Relaxed structures from a DFT study of interstitial H in amorphous In-Al oxide (In:Al = 2:1)

They can include metastable forms and reference structures, such as a clean host or a free molecule. Learned potentials proposed many of the starting structures, and made any amorphous part.

A periodic cell (Al20HIn40O90, charge +1), relaxed in HSE06:
151
Lattice="12.339 0 0 0 12.339 0 0 0 12.339" pbc="T T T"
O 8.7 2.664 0.034
O 9.059 12.128 0.203
Al 9.782 1.316 0.637
In 0.463 2.794 0.7
O 2.02 4.253 0.691
Al 5.195 12.236 0.804
O 6.451 1.138 0.938
O 12.311 10.996 0.989
O 3.715 0.591 1.407
O 11.178 3.956 1.379
O 2.941 6.854 1.356
O 7.558 8.181 1.399
Al 3.865 8.353 1.407
In 9.019 4.452 1.499
In 11.743 5.947 1.516
O 4.517 3.745 1.721
O 2.629 9.548 1.718
O 11.926 8.195 1.823
In 2.027 11.621 1.754
In 9.65 8.391 1.933
O 5.918 11.12 1.948
O 1.081 1.238 2.024
In 7.934 12.014 2.013
O 7.116 5.2 2.132
O 9.798 6.311 2.27
O 9.571 1.171 2.373
O 9.559 10.431 2.486
In 2.869 5.148 2.618
Al 5.838 4.242 2.801
O 4.928 8.156 2.772
In 3.961 2.013 2.903
In 11.432 11.28 2.922
O 0.835 5.729 3.004
In 6.725 7.176 3.018
In 1.256 8.478 3.032
O 1.056 10.683 3.541
O 9.065 3.876 3.626
O 5.868 2.706 3.697
O 4.934 5.449 3.722
O 2.687 3.43 3.923
In 5.644 10.902 4.006
O 3.038 0.564 4.095
In 1.133 1.668 4.09
In 10.238 2.236 4.086
O 12.069 3.195 4.101
O 2.732 7.351 4.116
O 7.614 11.836 4.069
O 9.755 8.136 4.222
O 6.931 9.131 4.207
O 11.614 0.511 4.271
Al 0.152 4.835 4.341
In 9.33 5.867 4.331
Al 4.181 8.305 4.353
In 8.788 10.166 4.524
O 3.814 9.99 4.584
O 11.212 5.801 5.027
O 7.436 6.465 4.99
O 0.474 8.412 5.036
O 10.839 10.359 5.1
O 5.264 0.188 5.424
Al 11.076 8.536 5.369
In 1.802 10.353 5.488
In 6.306 2.208 5.609
In 5.365 5.62 5.744
Al 3.481 0.736 5.822
O 1.113 4.988 5.807
O 4.996 7.664 5.766
In 2.03 6.923 6.019
O 1.834 1.619 6.117
In 6.941 8.43 6.195
O 10.326 1.748 6.273
In 2.569 3.543 6.335
In 11.242 12.149 6.251
O 6.625 4.142 6.527
O 4.352 2.208 6.583
O 8.506 9.754 6.599
O 3.536 5.419 6.733
O 7.46 0.887 6.762
O 5.912 10.258 6.778
O 10.757 7.692 6.92
O 2.492 8.853 6.869
O 3.125 11.675 6.888
Al 6.163 11.981 6.864
O 0.642 11.27 7.012
O 9.762 4.591 7.064
In 11.72 5.612 7.106
Al 10.419 2.973 7.536
In 7.981 5.417 7.59
In 4.119 9.911 7.697
O 0.989 6.868 7.844
H 6.257 3.445 7.9
O 7.093 7.247 7.877
O 12.028 3.593 7.952
O 10.481 11.156 7.971
Al 9.027 10.197 8.171
Al 1.894 11.824 8.305
O 5.612 0.109 8.47
Al 1.751 8.445 8.547
O 2.768 3.425 8.566
Al 10.96 8.043 8.607
In 7.915 1.149 8.768
In 4.366 1.893 8.789
O 6.244 2.983 8.791
O 0.029 9.069 8.881
O 9.53 2.416 8.98
In 3.234 5.495 8.961
Al 11.838 10.772 9.009
O 5.422 5.489 9.065
O 3.332 7.593 9.099
O 2.413 10.178 9.061
O 2.929 0.512 9.312
O 9.515 8.864 9.267
O 8.177 11.301 9.251
O 0.434 12.209 9.332
In 5.605 7.523 9.479
In 0.933 3.158 9.614
O 8.073 4.926 9.632
O 10.846 6.54 9.551
O 5.118 9.598 9.56
Al 6.419 4.391 9.974
O 1.316 5.316 10.047
In 6.239 11.361 10.223
O 7.11 1.026 10.617
Al 11.995 5.637 10.557
In 9.561 3.73 10.669
O 11.596 3.941 10.732
O 11.281 10.654 10.759
In 9.04 7.108 10.873
O 4.165 2.054 10.995
O 7.018 7.528 11.024
In 3.339 9.931 11.031
Al 2.967 0.75 11.086
O 3.824 5.534 11.078
O 1.448 1.875 11.231
In 9.234 10.517 11.252
O 1.746 8.569 11.379
O 6.253 3.683 11.544
O 4.619 11.702 11.528
In 0.124 12.312 11.475
O 7.239 10.2 11.695
In 2.15 6.465 11.807
O 2.119 11.663 11.817
Al 6.982 2.119 11.947
O 9.465 5.412 11.943
O 12.33 6.605 11.986
In 3.975 3.771 12.07
O 9.999 8.637 12.122
O 11.304 1.478 12.211
In 12.206 9.085 12.213
O 4.807 8.732 12.319
Al 6.607 8.694 12.324

A periodic cell (Al20HIn40O90, charge -1), relaxed in r2SCAN:
151
Lattice="12.339 0 0 0 12.339 0 0 0 12.339" pbc="T T T"
Al 6.63 8.721 0.049
O 8.718 2.659 0.133
O 9.103 12.112 0.255
Al 9.816 1.303 0.673
In 0.475 2.786 0.69
O 2.053 4.205 0.702
O 12.284 11.019 0.946
Al 5.177 12.309 0.9
O 6.468 1.175 1.022
O 2.888 6.865 1.255
Al 3.825 8.35 1.321
O 11.188 3.934 1.387
In 11.758 5.943 1.437
O 7.583 8.2 1.444
O 3.674 0.675 1.451
In 9.03 4.447 1.53
O 4.545 3.73 1.71
O 2.642 9.586 1.702
O 11.905 8.177 1.79
In 2.026 11.639 1.795
In 9.669 8.381 1.964
O 5.852 11.15 2.032
In 7.921 11.901 2.011
O 0.912 1.162 2.052
O 7.136 5.214 2.133
O 9.828 6.286 2.291
O 9.778 1.042 2.419
O 9.568 10.424 2.515
In 2.85 5.176 2.579
O 4.915 8.179 2.654
Al 5.848 4.259 2.783
In 11.366 11.531 2.789
In 4.004 2.042 2.982
O 0.803 5.681 2.966
In 6.703 7.222 3.047
In 1.198 8.577 3.005
O 0.984 10.722 3.537
O 4.878 5.458 3.647
O 5.886 2.754 3.726
O 9.058 3.831 3.655
O 2.663 3.429 3.933
O 2.664 7.337 3.995
O 3.001 0.559 4.113
In 1.123 1.661 4.119
O 12.046 3.179 4.145
In 5.656 10.904 4.136
O 7.659 11.85 4.09
In 10.223 2.201 4.191
O 9.785 8.121 4.224
Al 4.105 8.314 4.191
O 6.951 9.14 4.211
Al 0.124 4.827 4.322
O 11.636 0.505 4.372
In 9.305 5.867 4.356
O 3.734 9.989 4.479
In 8.791 10.139 4.585
O 7.412 6.515 4.93
O 11.197 5.788 5.036
O 0.496 8.431 5.047
O 10.806 10.324 5.199
O 5.264 0.326 5.392
Al 11.092 8.532 5.384
O 4.988 7.629 5.485
In 1.852 10.364 5.509
In 6.32 2.307 5.685
In 5.35 5.625 5.679
Al 3.48 0.751 5.845
O 1.108 4.986 5.78
In 2.021 6.937 5.957
O 1.82 1.602 6.164
In 2.549 3.545 6.346
O 6.724 4.234 6.314
In 6.85 8.387 6.251
In 11.242 12.078 6.304
O 10.345 1.668 6.357
O 5.871 10.4 6.479
O 4.327 2.257 6.588
O 7.513 0.916 6.743
O 3.535 5.45 6.716
O 8.46 9.644 6.674
Al 6.175 12.062 6.823
O 10.807 7.67 6.911
O 2.563 8.796 6.887
O 3.17 11.652 6.877
O 9.846 4.441 7.076
In 11.724 5.567 7.126
O 0.652 11.196 7.078
H 8.052 6.965 7.521
Al 10.502 2.878 7.618
In 8.014 5.23 7.603
In 4.319 9.711 7.737
O 1.02 6.838 7.817
O 5.718 8.105 7.943
O 12.124 3.51 7.98
O 10.47 11.06 8.017
Al 9.003 10.114 8.235
Al 1.986 11.807 8.312
O 5.707 0.125 8.475
Al 1.738 8.445 8.529
O 2.825 3.433 8.566
Al 10.971 7.981 8.598
In 7.793 1.291 8.793
In 4.475 1.963 8.795
O 6.367 2.917 8.83
In 3.314 5.487 8.905
O 0.023 9.016 8.916
O 2.385 10.161 9.024
Al 11.902 10.753 8.976
O 9.594 2.352 9.066
O 5.526 5.516 9.06
O 3.014 0.524 9.329
O 9.492 8.719 9.275
O 0.481 12.216 9.322
O 3.122 7.561 9.39
O 8.17 11.181 9.356
O 10.92 6.431 9.466
In 1.017 3.103 9.635
O 8.151 4.918 9.699
O 4.963 9.786 9.796
Al 6.472 4.309 9.918
In 5.336 7.527 9.87
O 1.402 5.276 10.051
In 6.234 11.405 10.312
Al 12.069 5.6 10.524
O 7.201 0.982 10.731
In 9.633 3.687 10.732
O 11.276 10.657 10.725
O 11.68 3.913 10.777
In 9.028 7.045 10.818
O 4.183 2.15 10.988
In 3.261 10.061 11.022
Al 3.063 0.778 11.12
O 3.95 5.66 11.08
O 7.047 7.583 11.073
In 9.205 10.531 11.247
O 1.491 1.852 11.264
O 1.706 8.716 11.469
In 0.134 12.322 11.45
O 6.308 3.715 11.567
In 2.205 6.648 11.62
O 4.611 11.876 11.608
O 2.133 11.714 11.846
O 0.024 6.64 11.91
O 7.212 10.283 11.87
Al 6.992 2.14 12.005
O 9.561 5.42 11.972
O 11.285 1.502 12.15
In 4.016 3.863 12.07
O 9.96 8.634 12.111
In 12.124 9.109 12.182
O 4.822 8.657 12.255

A periodic cell (Al20HIn40O90, charge -1), relaxed in HSE06:
151
Lattice="12.339 0 0 0 12.339 0 0 0 12.339" pbc="T T T"
O 8.726 2.669 0.114
Al 6.625 8.723 0.052
O 9.089 12.119 0.277
Al 9.809 1.312 0.674
In 0.465 2.753 0.719
O 2.057 4.116 0.749
O 12.301 11.016 0.949
Al 5.191 12.303 0.9
O 6.476 1.173 1.008
O 2.901 6.824 1.228
Al 3.814 8.321 1.318
O 11.195 3.954 1.358
O 7.591 8.197 1.44
O 3.691 0.644 1.484
In 9.041 4.467 1.514
In 11.782 5.947 1.456
O 4.559 3.707 1.708
O 2.641 9.561 1.719
O 11.918 8.18 1.796
In 2.04 11.623 1.795
In 9.679 8.397 1.972
In 7.934 11.919 2.041
O 0.914 1.132 2.067
O 7.142 5.207 2.139
O 5.882 11.176 2.054
O 9.844 6.302 2.271
O 9.777 1.06 2.42
O 9.598 10.435 2.531
In 2.849 5.139 2.559
O 4.917 8.159 2.643
Al 5.849 4.256 2.78
In 11.385 11.558 2.772
In 4.008 2.036 2.99
O 0.82 5.668 2.973
In 6.708 7.227 3.039
In 1.19 8.596 3.022
O 0.997 10.727 3.538
O 9.099 3.844 3.631
O 4.861 5.439 3.639
O 5.883 2.757 3.735
O 2.671 3.418 3.931
O 2.656 7.371 4.005
O 3.004 0.569 4.126
In 1.131 1.647 4.129
O 12.069 3.167 4.125
In 5.677 10.915 4.149
O 7.68 11.84 4.107
In 10.243 2.212 4.185
O 9.807 8.125 4.22
Al 4.11 8.325 4.178
O 6.962 9.149 4.212
Al 0.14 4.813 4.324
In 9.322 5.876 4.329
O 11.633 0.5 4.372
O 3.76 9.999 4.482
In 8.804 10.134 4.594
O 7.434 6.516 4.895
O 11.199 5.755 5.03
O 0.495 8.443 5.052
O 10.793 10.323 5.233
O 5.266 0.341 5.391
Al 11.096 8.541 5.396
O 5.01 7.623 5.45
In 1.871 10.366 5.502
In 6.29 2.335 5.696
In 5.336 5.63 5.657
O 1.116 4.987 5.783
Al 3.479 0.757 5.851
In 2.021 6.941 5.955
O 1.828 1.617 6.162
In 6.844 8.4 6.235
O 10.36 1.669 6.348
In 2.552 3.55 6.348
O 6.699 4.258 6.326
In 11.246 12.075 6.31
O 5.883 10.427 6.482
O 4.32 2.257 6.6
O 3.537 5.452 6.719
O 8.459 9.626 6.685
O 7.487 0.966 6.752
Al 6.171 12.089 6.826
O 10.814 7.651 6.907
O 2.579 8.796 6.881
O 3.185 11.651 6.88
O 0.676 11.224 7.032
O 9.845 4.445 7.079
In 11.727 5.556 7.114
H 8.023 6.964 7.509
Al 10.494 2.879 7.612
In 8.021 5.234 7.592
In 4.32 9.745 7.724
O 1.006 6.854 7.799
O 5.694 8.131 7.906
O 12.111 3.512 7.979
O 10.474 11.048 8.023
Al 9.01 10.091 8.245
Al 1.972 11.786 8.301
O 5.715 0.136 8.485
Al 1.748 8.441 8.518
O 2.806 3.44 8.566
Al 10.994 7.963 8.592
In 7.744 1.362 8.787
In 4.437 1.956 8.798
O 6.295 2.936 8.835
In 3.322 5.478 8.919
O 0.032 9.016 8.918
O 9.566 2.365 9.049
O 2.4 10.148 9.014
Al 11.87 10.73 9.021
O 5.51 5.558 9.093
O 2.999 0.508 9.318
O 9.516 8.694 9.27
O 0.479 12.168 9.328
O 3.115 7.544 9.408
O 8.174 11.123 9.388
O 10.919 6.436 9.485
In 0.999 3.134 9.64
O 8.119 4.887 9.665
In 5.366 7.569 9.828
O 4.964 9.793 9.787
Al 6.44 4.322 9.922
O 1.372 5.282 10.042
In 6.243 11.405 10.313
Al 12.05 5.597 10.545
O 7.215 0.983 10.717
In 9.603 3.714 10.705
O 11.644 3.913 10.76
In 9.046 7.096 10.838
O 11.261 10.656 10.756
O 4.157 2.131 10.985
In 3.266 10.062 11.012
Al 3.04 0.77 11.101
O 3.886 5.577 11.076
O 7.053 7.606 11.059
O 1.466 1.846 11.239
In 9.19 10.55 11.268
In 0.141 12.316 11.448
O 1.708 8.729 11.483
O 6.297 3.699 11.559
In 2.21 6.668 11.585
O 4.617 11.861 11.611
O 2.137 11.711 11.846
O 9.518 5.433 11.944
O 0.037 6.626 11.929
O 7.202 10.284 11.879
Al 7 2.137 11.995
In 3.991 3.821 12.086
O 9.968 8.657 12.127
O 11.296 1.472 12.181
In 12.133 9.118 12.204
O 4.816 8.652 12.258

A periodic cell (Al20HIn40O90, charge -1), relaxed in r2SCAN:
151
Lattice="12.339 0 0 0 12.339 0 0 0 12.339" pbc="T T T"
O 8.725 2.685 0.038
Al 6.651 8.735 0.077
O 9.112 12.136 0.233
O 2.076 4.389 0.616
Al 9.803 1.34 0.655
In 0.509 2.865 0.662
Al 5.205 12.33 0.832
O 6.466 1.219 0.945
O 12.307 11.027 0.994
O 3.698 0.668 1.389
O 11.214 3.958 1.411
O 2.828 6.989 1.429
Al 3.876 8.412 1.402
In 9.031 4.433 1.497
In 11.732 5.97 1.484
O 7.573 8.253 1.494
O 4.503 3.79 1.709
O 2.694 9.659 1.686
O 11.939 8.209 1.818
In 2.022 11.688 1.787
In 9.661 8.386 1.937
O 1.097 1.319 2.035
O 5.886 11.18 1.97
In 7.943 12.019 2.023
O 7.106 5.151 2.071
O 9.789 6.299 2.27
O 9.565 1.197 2.39
O 9.535 10.431 2.493
In 2.899 5.211 2.651
Al 5.849 4.205 2.804
O 4.928 8.168 2.759
In 3.921 2.047 2.916
In 11.419 11.246 2.937
O 0.831 5.712 2.986
In 6.707 7.143 2.995
In 1.326 8.473 2.979
O 1.064 10.678 3.541
O 9.066 3.871 3.629
O 5.836 2.655 3.672
O 4.941 5.442 3.705
O 2.65 3.449 3.937
In 5.634 10.92 4.042
O 3.014 0.543 4.096
In 1.095 1.674 4.118
O 2.773 7.306 4.102
O 7.637 11.85 4.087
In 10.199 2.21 4.152
O 12.021 3.201 4.185
O 9.76 8.135 4.195
O 11.607 0.487 4.277
Al 0.125 4.851 4.334
O 6.856 9.162 4.276
In 9.311 5.865 4.356
Al 4.217 8.283 4.366
In 8.753 10.117 4.547
O 3.787 9.958 4.574
O 7.402 6.542 4.88
O 11.229 5.893 4.998
O 0.526 8.404 5.002
O 10.849 10.309 5.078
Al 11.115 8.473 5.324
O 5.257 0.187 5.445
In 1.822 10.344 5.506
In 6.326 2.202 5.642
Al 3.477 0.726 5.83
O 1.098 4.983 5.804
In 5.431 5.556 5.76
O 4.977 7.607 5.791
In 2.049 6.919 6.008
O 1.811 1.586 6.14
O 6.831 4.113 6.189
O 10.35 1.632 6.319
In 2.554 3.526 6.348
In 6.893 8.369 6.28
In 11.207 12.052 6.264
O 4.327 2.209 6.559
O 8.498 9.662 6.62
O 3.547 5.406 6.702
O 7.506 0.801 6.759
O 5.862 10.258 6.766
O 10.841 7.694 6.894
O 2.505 8.843 6.902
O 3.118 11.667 6.903
Al 6.169 11.961 6.884
O 9.969 4.396 7.009
In 11.747 5.559 7.131
O 0.621 11.218 7.07
In 8.16 5.377 7.394
Al 10.566 2.834 7.588
In 4.14 9.878 7.802
O 1.053 6.821 7.86
O 12.188 3.443 7.977
O 10.458 11.01 7.988
Al 8.979 10.07 8.224
Al 1.91 11.876 8.322
O 6.646 8.085 8.391
O 5.624 0.096 8.49
H 7.256 7.335 8.471
O 2.843 3.451 8.572
Al 10.986 7.973 8.588
Al 1.727 8.455 8.558
In 7.811 1.314 8.755
In 4.476 1.97 8.789
O 6.362 2.916 8.766
In 3.257 5.528 8.895
O 0.021 9.023 8.924
O 9.623 2.345 9.028
Al 11.878 10.759 8.978
O 5.439 5.545 9.061
O 2.333 10.219 9.069
O 3.257 7.631 9.176
O 2.95 0.59 9.327
O 9.501 8.68 9.267
O 8.178 11.16 9.343
O 0.413 12.257 9.322
O 10.974 6.407 9.423
In 1.041 3.08 9.639
O 8.178 4.976 9.607
Al 6.508 4.35 9.784
O 4.941 9.705 9.764
In 5.273 7.493 10.018
O 1.437 5.288 10.1
In 6.24 11.368 10.264
Al 12.083 5.601 10.528
O 7.189 0.977 10.672
In 9.631 3.735 10.653
O 11.292 10.655 10.743
O 11.696 3.911 10.773
In 9 7.034 10.797
O 4.182 2.175 11.003
Al 3.057 0.8 11.128
In 3.25 10.041 11.072
O 3.982 5.839 11.158
O 7.022 7.506 11.19
In 9.212 10.544 11.249
O 1.497 1.872 11.294
O 1.73 8.616 11.429
In 0.119 -0.001 11.473
O 6.321 3.752 11.457
O 4.608 11.854 11.554
In 2.142 6.499 11.847
O 7.215 10.268 11.822
O 2.119 11.718 11.829
Al 7.002 2.167 11.919
O 9.573 5.426 11.949
O 12.316 6.634 11.938
In 4.136 3.947 12.022
O 9.969 8.64 12.11
O 11.32 1.518 12.22
In 12.155 9.103 12.182
O 4.843 8.681 12.311

A periodic cell (Al20HIn40O90, charge -1), relaxed in HSE06:
151
Lattice="12.339 0 0 0 12.339 0 0 0 12.339" pbc="T T T"
O 8.74 2.702 0.013
Al 6.635 8.748 0.091
O 9.105 12.149 0.26
O 2.071 4.36 0.618
Al 9.799 1.356 0.66
In 0.513 2.852 0.675
Al 5.22 12.327 0.828
O 6.474 1.222 0.921
O 12.323 11.027 1.016
O 3.715 0.632 1.42
O 11.223 3.98 1.377
O 2.844 6.955 1.416
Al 3.861 8.395 1.407
In 9.05 4.446 1.483
In 11.753 5.978 1.495
O 7.568 8.235 1.494
O 4.497 3.763 1.696
O 2.688 9.641 1.721
O 11.952 8.209 1.826
In 2.028 11.681 1.792
In 9.654 8.394 1.945
O 1.138 1.327 2.043
O 7.107 5.112 2.044
O 5.917 11.213 1.992
In 7.953 12.046 2.051
O 9.804 6.312 2.251
O 9.534 1.242 2.391
O 9.553 10.432 2.509
In 2.89 5.176 2.615
O 4.936 8.16 2.749
Al 5.844 4.181 2.784
In 3.908 2.036 2.915
O 0.84 5.699 2.989
In 6.686 7.096 2.956
In 1.322 8.493 3
In 11.433 11.228 2.961
O 9.111 3.893 3.61
O 1.075 10.688 3.554
O 5.821 2.643 3.667
O 4.944 5.429 3.673
O 2.66 3.45 3.926
O 3.01 0.552 4.111
In 1.097 1.663 4.124
In 10.214 2.223 4.144
O 2.771 7.345 4.107
In 5.657 10.93 4.052
O 7.661 11.842 4.104
O 12.039 3.193 4.17
O 9.788 8.142 4.192
O 11.601 0.487 4.268
Al 0.138 4.841 4.338
In 9.33 5.882 4.335
O 6.856 9.178 4.294
Al 4.232 8.299 4.354
O 3.813 9.973 4.575
In 8.753 10.105 4.559
O 7.416 6.539 4.813
O 11.232 5.866 5.001
O 0.531 8.425 5.008
O 10.838 10.322 5.09
Al 11.124 8.494 5.335
O 5.258 0.192 5.448
In 1.852 10.344 5.507
In 6.295 2.213 5.639
In 5.437 5.561 5.721
Al 3.471 0.733 5.836
O 1.108 4.985 5.807
O 4.997 7.597 5.76
In 2.065 6.92 6
O 1.818 1.609 6.133
O 6.807 4.114 6.179
O 10.364 1.629 6.314
In 2.563 3.535 6.341
In 6.888 8.372 6.279
In 11.211 12.05 6.274
O 4.32 2.206 6.567
O 8.503 9.637 6.634
O 3.56 5.407 6.693
O 7.479 0.837 6.77
O 5.871 10.274 6.791
O 10.861 7.694 6.888
O 2.541 8.844 6.902
O 3.126 11.673 6.909
Al 6.161 11.979 6.894
O 9.969 4.401 7.017
O 0.642 11.245 7.022
In 11.751 5.552 7.128
In 8.161 5.387 7.376
Al 10.562 2.838 7.582
O 1.058 6.835 7.833
In 4.147 9.911 7.812
O 12.182 3.438 7.98
O 10.466 10.977 7.997
Al 8.99 10.025 8.242
Al 1.891 11.857 8.314
H 7.169 7.283 8.428
O 6.608 8.068 8.38
O 5.627 0.105 8.506
Al 1.74 8.452 8.541
O 2.829 3.462 8.564
Al 11.018 7.945 8.58
In 7.77 1.393 8.741
In 4.441 1.966 8.788
O 6.302 2.931 8.766
In 3.26 5.527 8.894
O 0.034 9.015 8.937
O 9.601 2.362 9.013
Al 11.847 10.728 9.033
O 5.42 5.562 9.087
O 2.34 10.21 9.062
O 3.234 7.616 9.213
O 2.929 0.582 9.315
O 9.525 8.624 9.268
O 0.404 12.209 9.331
O 11.012 6.377 9.39
O 8.187 11.073 9.39
In 1.032 3.105 9.639
O 8.154 4.955 9.584
Al 6.486 4.358 9.783
O 4.93 9.712 9.77
In 5.264 7.505 10.02
O 1.433 5.284 10.101
In 6.25 11.367 10.267
Al 12.081 5.592 10.537
In 9.616 3.768 10.624
O 7.216 0.978 10.65
O 11.675 3.908 10.758
In 8.988 7.081 10.814
O 11.279 10.65 10.783
O 4.142 2.181 10.988
Al 3.036 0.799 11.11
In 3.245 10.047 11.066
O 3.964 5.818 11.169
O 7.01 7.537 11.189
O 1.47 1.867 11.271
In 9.193 10.562 11.287
O 6.309 3.734 11.444
O 1.732 8.636 11.478
In 0.122 12.335 11.479
O 4.612 11.857 11.551
In 2.143 6.513 11.834
O 2.12 11.721 11.831
Al 7.019 2.164 11.903
O 9.552 5.451 11.916
O 12.326 6.624 11.945
O 7.197 10.284 11.853
In 4.13 3.937 12.018
O 9.966 8.662 12.13
In 12.159 9.117 12.216
O 11.336 1.492 12.265
O 4.828 8.689 12.322

A periodic cell (Al20HIn40O90, charge -1), relaxed in r2SCAN:
151
Lattice="12.339 0 0 0 12.339 0 0 0 12.339" pbc="T T T"
O 11.362 1.514 0.011
Al 6.622 8.725 0.027
O 4.821 8.775 0.035
O 9.101 12.199 0.268
Al 9.775 1.425 0.645
In 0.487 2.91 0.699
O 2.02 4.426 0.676
Al 5.247 12.301 0.825
O 6.479 1.221 0.951
In 9.074 4.678 0.995
O 0.031 11.066 1.042
O 11.146 4.083 1.315
O 3.735 0.607 1.388
O 2.859 6.988 1.466
Al 3.921 8.417 1.477
O 7.551 8.354 1.455
In 11.799 6.066 1.568
O 4.457 3.748 1.708
O 2.721 9.651 1.75
In 2.05 11.68 1.803
O 12.001 8.262 1.885
In 9.626 8.461 1.874
O 1.263 1.427 2.047
O 5.945 11.171 1.974
O 7.402 4.31 2.057
O 9.778 6.337 2.116
In 7.953 12.103 2.07
O 9.413 1.415 2.369
O 9.53 10.504 2.544
In 2.917 5.213 2.701
Al 5.872 4.045 2.76
O 4.968 8.21 2.848
In 3.804 2.024 2.892
In 1.404 8.444 3.014
In 11.472 11.119 2.981
O 0.834 5.74 3.085
In 6.843 7.308 3.136
H 8.281 3.735 3.435
O 5.05 5.379 3.633
O 1.112 10.66 3.591
O 5.721 2.557 3.72
O 2.629 3.468 4
In 5.66 10.887 4.03
O 2.978 0.507 4.111
In 1.064 1.688 4.12
O 11.963 3.207 4.06
O 9.807 8.197 4.143
O 7.631 11.858 4.126
O 11.596 0.469 4.214
In 10.18 2.158 4.167
O 8.877 3.805 4.218
In 9.121 6.046 4.244
O 2.851 7.267 4.176
Al 0.007 4.858 4.363
O 6.904 9.134 4.432
Al 4.277 8.274 4.468
In 8.774 10.146 4.588
O 3.839 9.947 4.669
O 11.027 5.805 4.987
O 0.536 8.35 4.999
O 10.897 10.319 5.106
Al 11.133 8.489 5.311
O 5.235 0.109 5.481
In 1.857 10.347 5.535
In 6.26 2.156 5.667
In 5.288 5.543 5.709
Al 3.456 0.7 5.829
O 0.955 4.976 5.849
O 7.75 6.512 5.82
O 5.076 7.595 5.882
In 1.954 6.907 6.018
O 1.748 1.557 6.133
O 10.383 1.644 6.279
O 6.6 4.094 6.269
In 11.295 12.088 6.253
In 2.463 3.509 6.368
In 7.002 8.362 6.534
O 4.262 2.171 6.569
O 7.488 0.789 6.749
O 3.436 5.395 6.681
O 8.547 9.769 6.671
O 10.854 7.733 6.882
O 2.502 8.839 6.909
O 5.932 10.185 6.912
O 3.126 11.666 6.93
Al 6.186 11.91 6.893
O 0.659 11.211 7.097
O 9.838 4.427 7.211
In 11.633 5.582 7.164
In 7.939 5.242 7.41
Al 10.524 2.829 7.562
In 4.129 9.881 7.807
O 1.041 6.843 7.901
O 12.134 3.439 7.955
O 10.527 11.142 7.997
Al 9.082 10.2 8.238
O 7.225 7.336 8.435
Al 1.944 11.869 8.354
O 5.615 0.049 8.488
O 2.765 3.425 8.579
Al 11.057 8.031 8.573
Al 1.758 8.458 8.581
O 6.327 2.81 8.748
In 7.796 1.201 8.775
In 4.434 1.933 8.776
In 3.112 5.515 8.919
O 0.068 9.084 8.933
O 9.614 2.224 8.967
O 5.303 5.389 8.977
Al 11.917 10.823 9.004
O 3.31 7.611 9.137
O 2.403 10.21 9.109
O 10.963 6.413 9.292
O 9.595 8.798 9.261
O 8.223 11.262 9.326
O 0.471 12.308 9.331
O 2.987 0.555 9.358
O 8.019 4.862 9.476
In 0.961 3.103 9.655
In 5.409 7.389 9.749
O 5.069 9.58 9.7
Al 6.364 4.234 9.757
O 1.301 5.293 10.137
In 8.638 6.992 10.176
In 6.255 11.339 10.246
In 9.583 3.7 10.432
Al 11.908 5.627 10.59
O 7.133 0.968 10.694
O 11.607 3.891 10.749
O 11.331 10.752 10.744
O 4.183 2.147 11.024
Al 3.058 0.779 11.148
O 3.891 5.759 11.114
In 3.343 9.977 11.108
O 6.894 7.396 11.225
O 1.495 1.891 11.309
In 9.269 10.589 11.31
O 1.753 8.607 11.43
In 0.159 0.037 11.505
O 6.28 3.753 11.451
O 9.572 5.589 11.496
O 4.638 11.789 11.553
O 7.258 10.203 11.706
O 2.145 11.692 11.837
Al 6.992 2.182 11.926
In 2.108 6.491 11.869
In 4.065 3.917 12.028
O 12.281 6.665 11.97
O 8.759 2.721 12.184
O 10.092 8.84 12.2
In 12.199 9.141 12.217
